DFT-PBEsol run on Cs2TlRhCl6 (Fm-3m, #225) finished: bulk modulus K = 25 GPa
hybrid DFT (HSE06) run on ZnHgSSe (P3m1, #156), lattice fixed to that of CdHgSSe finished: calculated minimum direct band gap = 0.900 eV
vdW-DF-cx run on CsRb4CuSb2 (R-3m, #166), shear strain of +1.5% between the [0001] and [1-100] directions finished: ΔE vs. the undeformed cell = 0.042 meV per atom, shearing stress = 0.028 GPa
DFT (LDA) run on C18H10Cl2N2 (P2_1/c, #14) (remark: doubtful: it includes the strain energy of another functional's geometry) finished: ΔEf = -0.07 eV per atom